crystal  symmetry  case  method  remark  defect formation energy relative to the lowest-energy Re site at the Al-rich limit where a native defect becomes spontaneous [eV]  defect formation energy relative to the lowest-energy Re site at the Sc-rich limit where a native defect becomes spontaneous [eV]  defect formation energy relative to the lowest-energy Re site, with chemical potentials halfway between their extremes [eV]
Al3Sc  Pm-3m  Re on Sc's site  RPBE  not checked against measurements  0.00  2.63  1.15